DFT results

| compound | case | method | net Bader charge on the adsorbate [e] | work function change on adsorption [eV] | highest harmonic wavenumber of the adsorbate [cm-1] |
|---|---|---|---|---|---|
| CH₃ on Ru(0001) in the presence of preadsorbed acac (2.5 ligands/nm²) | 1.59 nm² cell, acac: acetylacetonate | rev-vdW-DF2 | -0.29 | 0.00 | 2842 |